Computed values

With r2SCAN, we obtain for the fluorine interstitial in VC (vanadium(IV) carbide) in Fm-3m, #225 (lowest-energy site, F kicks out C and occupies its site, F coordinated by 6 V and 4 C, host C displaced off-lattice) (remark: run without spin, though r2SCAN would give the crystal moments) a lowest of the three local vibrational mode energies of F (host atoms fixed) of 32 meV, a ħω_2 of F in the frozen host (ω1 ≤ ω2 ≤ ω3) of 32 meV and a highest vibrational mode energy ħω of F (host atoms fixed) of 42 meV.